DFT results

When O substituting for N (site 7 of 8) in monoclinic YSc4In3N8 (yttrium scandium indium nitride) (Cm, #8) (1 of 16 replaced) is calculated with hybrid DFT (HSE06), the calculated maximum gap around the Fermi energy is 2.252 eV and the calculated ε(lowest unoccupied) − ε(highest occupied) is 0.000 eV.
We ran hybrid DFT (HSE06) on Ru substituting for Cu in delafossite copper indium oxide (1 of 7 replaced) and found that its calculated maximum gap around the Fermi energy is 0.609 eV, its calculated ε(lowest unoccupied) − ε(highest occupied) is 0.609 eV, its total magnetization of the cell is 3 Bohr magnetons and its largest on-site spin moment is 1.750 Bohr magnetons.